DFT results

crystal & space group & functional & result \\
\hline
Al6 Au1 Ge4 La2 & R$\bar{3}$m, No. 166 & r2SCAN & elastic tensor component C$_{11}$ 149 GPa; elastic tensor component C$_{12}$ 49.1 GPa; elastic tensor component C$_{13}$ 50.7 GPa; elastic tensor component C$_{33}$ 147 GPa; elastic tensor component C$_{44}$ 48.9 GPa; elastic tensor component C$_{14}$ 13.9 GPa \\
Ag3 Ga1 Sr2 & Fmmm, No. 69 & r2SCAN & volume-normalized absorption cross section of a small nanosphere in water (400–700 nm) 34 μm²/μm³; volume-normalized absorption cross section of a small nanosphere in water (700–1350 nm) 6.9 μm²/μm³ \\
Mo6 V1 W3 & P2$_{1}$/m, No. 11 & r2SCAN & density of states at the Fermi level 0.49 per eV per atom \\
Mg4In5Sn2 & P2/m & r2SCAN & absorptive part of the interband relative permittivity at 3 eV 10; absorptive part of the interband relative permittivity at 5 eV 1.8 \\
In3 Te3 Y10 & P$\bar{6}$2m, No. 189 & r2SCAN & 5s orbital population per Te atom (occupied states) 1.6; occupied Te 5s band centre relative to E$_{F}$ -12.70 eV; 5p orbital population per Te atom (occupied states) 4.3; occupied Te 5p band centre relative to E$_{F}$ -4.51 eV \\
Am2Ru2O7 & Fd-3m & r2SCAN & formation enthalpy -2.17 eV/atom \\
Se2 Sn1 V1 & P6$_{3}$/mmc, No. 194 & r2SCAN & plasma energy ħω_p 3.92 eV; √⟨v_F²⟩ 5.66 ×10⁵ m/s; ρ·λ 24.3 ×10⁻¹⁶ Ω m²; plasma frequency along the direction where it is lowest 1.73 eV; plasma frequency along the direction where it is highest 4.64 eV; resistivity scaling figure of merit ρλ for the best axis 19.4 ×10⁻¹⁶ Ω m² \\
F3 Na3 O3 W1 & R3, No. 146 & r2SCAN & splitting of the top two valence bands 0.09 eV \\
Fe3 Mo1 Ta4 & Pmmm, No. 47 & r2SCAN & max. atomic-sphere spin moment m$_{s}$ 1.68 μ_B \\
Al1 Ge1 Tc1 & I4mm, No. 107 & r2SCAN & hole effective mass in the ab plane 0.37 m₀ \\
Ga2 Hf1 Pd9 & P4/mmm, No. 123 & r2SCAN & volume-normalized absorption cross section of a small nanosphere in water (400–700 nm) 12 μm²/μm³; volume-normalized absorption cross section of a small nanosphere in water (700–1350 nm) 4.2 μm²/μm³ \\
SrPd5In7 & Imm2 & r2SCAN & R at λ = 450 nm 52 %; R at λ = 550 nm 58 %; R at λ = 633 nm 63 %; R at λ = 650 nm 65 % \\